First-principles data

We ran GFN1-xTB (tight binding) on ordered In₀.₂₅Ga₀.₇₅P₀.₇₅Sb₀.₂₅ in R3m (+1% biaxial strain in (0001), no Poisson relaxation) and found that its strain energy per atom is 2.375 meV per atom and its mean in-plane stress (negative in compression) is 1.521 GPa.
When cubic SrF2 in Fm-3m (+3% shear strain between [001] and [110]) is calculated with r2SCAN, the strain energy per atom is 1.488 meV per atom and the shear stress is 0.987 GPa.